Calculated properties

transition-state theory on optB88-vdW//r2SCAN+rVV10 gives the reaction Mo(cht)(CO)3 → Mo(cht)(CO)2* + CO* (Mo(cht)(CO)3 = tricarbonyl(cycloheptatriene)molybdenum) at a full inhibitor layer of bis(dimethylamino)dimethylsilane (bound by SiMe2(NMe2)2 → SiC6H17N2* + ½ H2; 2.0 per nm²) on bare Mo(110) (1.54 nm² cell, gas at 10 Pa) (remark: not checked against measurements; from a constrained structure, not a true saddle; the inhibitors move aside, over an unknown barrier; the rate leaves out the wait in a deeper state, so may be far too fast; the top may be a constrained point on the way into the layer; with estimated vibrations) a log10 of net reaction events per site per second at 150 °C, disregarding competing reactions of -5.7, a log10 of net reaction events per site per second at 250 °C, disregarding competing reactions of -5.3 and a log10 of net reaction events per site per second at 350 °C, disregarding competing reactions of -5.0.
harmonic transition-state theory on RPBE//rev-vdW-DF2 gives NH3* → NH2* + H* on Ru(0001) already carrying 2.0 × 10¹⁴ CH2CHCHCH2/cm² (1.02 nm² cell) a log10 k_f(200 °C) in s⁻¹ of 2.5, a log10 k_f(300 °C) in s⁻¹ of 4.3, a log10 k_f(400 °C) in s⁻¹ of 5.6 and a log10 of the reverse reaction rate per site in s⁻¹ at unit coverages and 300 °C of 2.0.
ωB97M-V//ωB97X-D3(BJ) predicts that dissociative electron capture by gaseous TiCl(NH2)3 to give Ti(NH2)3 + Cl⁻ (remark: not checked against measurements) has a thermochemical onset at 0 K of 0.79 eV.
optB88-vdW//PBE0-D3(BJ) predicts that the gas-phase reaction cyclo[C(CHCH2)CHCHCHCHCH] → cyclo[C(CCH2)CHCHCHCHCH] + H has a Δ_rH(298 K) of 410.8 kJ mol⁻¹.
transition-state theory on r2SCAN+rVV10 predicts that the reaction [C4H9S]* + HfCp2Cl2 → Cl* + [C4H9S]Hf(C5H5)2Cl (HfCp2Cl2 = dichlorobis(cyclopentadienyl)hafnium) at a full inhibitor layer of butanethiol (bound by BuSH → C4H9S* + ½ H2; 6.1 per nm²) on bare Cu(111) slab (1.48 nm² cell, gas at 10 Pa) (remark: not checked against measurements; a structure isn't fully relaxed; an inhibitor lifts off the surface, over an unknown barrier; from a constrained structure, not a true saddle; its electronic state is in doubt; with estimated vibrations) has an Arrhenius activation energy referenced to the adsorbed state at 250 °C of 3.13 eV, a log10 A (s⁻¹), reaction from the adsorbed state, 250 °C of 12.6, a log k (base 10, k in s⁻¹) for the surface reaction from the adsorbed state at 250 °C of -17.5 and a log10 γ (γ = reaction probability per collision) at 250 °C of -31.9.
r2SCAN gives oxygen vacancy with 2 incorporated fluorine atoms near the interface of amorphous Al2O3 on amorphous InGaZnO4 (6.6 Å into the amorphous InGaZnO4 from interface 2) (remark: one site in one model; includes a wider rearrangement of the stack; not checked against measurements) an energy required to remove 2 F as free atoms, with the charge staying at 0 of 9.62 eV.
r2SCAN+rVV10 predicts that the band of the Si-F stretch of F bonded to Si (8 modes per cell) on Si(100)-(2×1) with the dangling bond of each dimer atom saturated by F (1.2 nm² cell) has an average length of the bonds undergoing the stretching vibration of 1.603 Å and a Cartesian spring constant between the bonded atoms along the internuclear axis of 29.6 eV/Å².
B2GP-PLYP-D3(BJ)//ωB97X-D3(BJ) gives the gas-phase dissociative electron attachment e⁻ + Ru(EtCp)(CO) → Ru(CO) + EtCp⁻ (remark: not checked against measurements) a thermochemical onset at 0 K of 2.08 eV.